| Crystal | Space group | System | Method | Remark | Surface energy per unit area [J/m^2] |
|---|---|---|---|---|---|
| Sc5PdGa4(110) slab | P4/mmm | film 7.0 angstroms in thickness | HSE06 | doubtful: it includes the strain energy of another functional's geometry | 1.31 |